crystal & system & method & remark & Fermi level, counted upwards from the conduction band minimum, at which the ion takes two electrons and parts into a neutral O vacancy and a distant ion (charge +1) [eV] \\
\hline
F on O's site in amorphous In-Ga-Zn oxide (In:Ga:Zn = 2:3:1) & at an O site originally bonded to Ga at 1.86 Å, Ga at 2.06 Å, In at 2.20 Å, In at 2.23 Å & DD-PBE0 & a learned potential made the glass; not checked against measurements; one site in one model & -0.11 \\